Computed values

Task: estimate the LDA result for N substituting for C in H3Sn2PCO3Cl2 (P-1) (1 in 4) (remark: doubtful: it includes the strain energy of another functional's geometry).
Answer: substitutional energy 0.29 eV

Q: What does rVV10 give for a Si substitutional on Sb in tetradymite-type Sb2SeTe2 (substituted fraction x = 1/14)?
A: The substitutional energy is 0.96 eV.

Task: estimate the PBEsol result for an Au substitutional on Cr in C11b Cr2Al (I4/mmm, #139) (substituted fraction x = 1/18).
Answer: substitutional energy 0.55 eV

Task: estimate the MACE-MPA-0 (machine-learned potential) result for an Ag substitutional on Mo in TiNbMo2 (P4/mmm, #123) (substituted fraction x = 1/16).
Answer: substitutional energy 0.44 eV

Task: estimate the r2SCAN result for a Bi substitutional on Ta in wolframite-type ScTaO4 (P2/c, #13) (substituted fraction x = 1/4).
Answer: substitutional energy 8.19 eV

Task: estimate the r2SCAN result for a Cd substitutional on Al in AuAl (P-31m, #162) (substituted fraction x = 1/18).
Answer: substitutional energy 0.85 eV

Task: estimate the PBEsol result for Pb substituting for Ni in NiWO4 (P2/c) (1 in 4) (remark: not the ground state).
Answer: substitutional energy 0.33 eV

Q: What does optPBE-vdW give for a P substitutional on O (3-fold site) in AgAlO2 (Pna2_1, #33) (substituted fraction x = 1/16)?
A: The substitutional energy is 4.96 eV.

Task: estimate the HSE06 result for Be substituting for Si in C54 TiSi2 (Fddd) (1 in 24).
Answer: substitutional energy 1.27 eV

Task: estimate the optB88-vdW result for Au substituting for Bi in MgBi2O6 (P42/mnm) (1 in 8) (remark: doubtful: it includes the strain energy of another functional's geometry).
Answer: substitutional energy 3.69 eV

Q: What does HSE06 give for a Te substitutional on Cl in SrH12O6Cl2 (P321, #150) (substituted fraction x = 1/4)?
A: The substitutional energy is 3.31 eV.

Q: What does LDA give for a Br substitutional on S (2-fold site) in SbAsS3 (Pnma, #62) (substituted fraction x = 1/24) (remark: doubtful: it includes the strain energy of another functional's geometry)?
A: The substitutional energy is 0.79 eV.